{"compound": "In1 O4 W1", "space_group": "P2₁/c, monoclinic", "method": "BLYP", "density of states within about 0.4 eV of the Fermi level [states/eV per atom]": 0.398}
{"compound": "Pt2SnBi", "system": "(001) film, about 15 Å thick ({10-10} on the underlying hexagonal axes), with As for the outermost Bi", "method": "GGA-PBEsol", "remark": "doubtful", "density of states within about 0.2 eV of the Fermi level [states/eV per atom]": 0.523}
{"compound": "Ga3 In2 P4 Sb1", "space_group": "Cm, monoclinic", "method": "r2SCAN meta-GGA", "lattice constant a [Å]": 7.071, "lattice constant b [Å]": 4.084, "lattice constant c [Å]": 16.88}
{"compound": "Al1 Au2 Pd3", "space_group": "Cmmm, orthorhombic", "method": "HSE06 hybrid DFT", "density of states within about 0.4 eV of the Fermi level [states/eV per atom]": 0.223}
{"compound": "Mo4 Rh1 V5", "space_group": "P4/mmm, tetragonal", "method": "r2SCAN+SOC", "density of states within about 0.2 eV of the Fermi level [states/eV per atom]": 0.727}
{"compound": "As1 Ga2 In1 N2", "space_group": "P3m1, trigonal", "system": "neutral indium-on-arsenic antisite, 24 atoms per supercell", "method": "rMS-RPBEl", "remark": "doubtful: the cell isn't fully relaxed", "density of states within about 0.4 eV of the Fermi level [states/eV per atom]": 0.086}
{"compound": "As1 Au2 Cs4 P1", "space_group": "Amm2, orthorhombic", "method": "DFT-LDA", "formation energy [eV per atom]": -0.53}
{"compound": "Mn3Si", "space_group": "Pmmn", "system": "(100) surface, 4.1 Å film", "method": "HISS", "remark": "doubtful", "work function [eV]": 4.29}
{"compound": "Ru3 V1", "space_group": "Pm-3m, cubic", "system": "(111) surface, 13.0-Å-thick slab", "method": "HSE06 hybrid DFT", "remark": "doubtful: it includes the strain energy of another functional's geometry", "surface energy [J/m²]": 2.32}
{"compound": "Ba5 La1 O6", "space_group": "C2/m, monoclinic", "system": "neutral barium monovacancy (site 1 of 3), pure-element reservoirs, 36-atom supercell", "method": "GGA-PBEsol", "formation energy [eV]": 1.21}
{"compound": "C3 N3 Si2 Ti8", "space_group": "P-3m1, trigonal", "system": "zirconium replacing titanium (next to 6 N), 12.5% Zr doping", "method": "r2SCAN-L", "density of states within about 0.4 eV of the Fermi level [states/eV per atom]": 0.331}
{"compound": "Al2 Ga1 N2 P1", "space_group": "Cm, monoclinic", "method": "HSE06 hybrid DFT", "theoretical band gap [eV]": 0.62}
{"compound": "Bi1 Br1 O2 Sr1", "space_group": "P2₁/m, monoclinic", "system": "titanium replacing bismuth, 1-in-6 replacement", "method": "r2SCAN meta-GGA", "substitution energy [eV]": -3.30}
{"compound": "L10 TaIr", "system": "(110) surface, 10.1-Å-thick slab", "method": "GGA-PBEsol", "surface energy [J/m²]": 3.29}
{"compound": "Ru1 Si1 Ta1", "space_group": "Pnma, orthorhombic", "system": "(010) surface, 7.7-Å-thick slab", "method": "HSE06 hybrid DFT", "theoretical band gap [eV]": 0.00, "experimental value": "bulk Ru1 Si1 Ta1 (oI36, Ima2): band gap 0 eV (a metal, no gap)"}
{"compound": "K2NiF4-type Ca2SiO4", "space_group": "I4/mmm", "system": "(001) surface, 11.6 Å film", "method": "HISS", "electron affinity [eV]": 0.63}
{"compound": "Sn1 Zr8", "space_group": "I4/mmm, tetragonal", "system": "(110) surface, 20.4-Å-thick slab", "method": "DFT-LDA", "density of states within about 0.2 eV of the Fermi level [states/eV per atom]": 1.434}
{"compound": "alpha-AgGaO2", "space_group": "R-3m", "system": "Al substituting for Ag, 1 in 7", "method": "HSE06 hybrid DFT", "theoretical widest gap near the Fermi level [eV]": 1.078, "theoretical gap between filled and empty levels [eV]": 1.078, "experimental value": "undoped AgGaO2 (α, delafossite, R-3m): band gap 2.38 eV"}
{"compound": "Ho2CN2O2", "space_group": "P-3m1", "method": "SOGGA", "largest spin moment on one atom [μB]": 3.843}
{"compound": "Pt4 Sb4 Zr3", "space_group": "I-42m, tetragonal", "system": "neutral zirconium-on-antimony antisite (4-fold site), 33 atoms per supercell", "method": "r2SCAN meta-GGA", "mean outward shift of the defect site's first shell of neighbours [Å]": -0.094, "largest shift of a host atom [Å]": 0.173}
{"compound": "BaZnSn2", "space_group": "Cmcm", "system": "(001) surface, 9.5 Å film", "method": "GGA-PBEsol", "work function [eV]": 3.62}
{"compound": "ZrSHCl", "space_group": "R3m", "system": "neutral Cl interstitial, 28-atom cell, from the pure elements", "method": "rev-vdW-DF2", "formation energy [eV]": 2.60}
{"compound": "Ca2VO4", "space_group": "Pbam", "method": "GGA-PBEsol", "bulk modulus [GPa]": 142}
{"compound": "Al4 Pd5 Sc1", "space_group": "P4/mmm, tetragonal", "system": "lutetium replacing scandium, 1-in-4 replacement", "method": "r2SCAN meta-GGA", "density of states within about 0.4 eV of the Fermi level [states/eV per atom]": 0.403}